Calculated properties

Sc5MgZn6 (Immm) | r2SCAN meta-GGA | average Bader volume per Sc atom 12.3 Å3 | average Bader volume per Mg atom 6.4 Å3 | average Bader volume per Zn atom 25.1 Å3
intermetallic ZrAu4Al2 (Pnma, #62) | r2SCAN meta-GGA | average Bader volume per Zr atom 14.6 Å3 | average Bader volume per Au atom 24.4 Å3 | average Bader volume per Al atom 6.4 Å3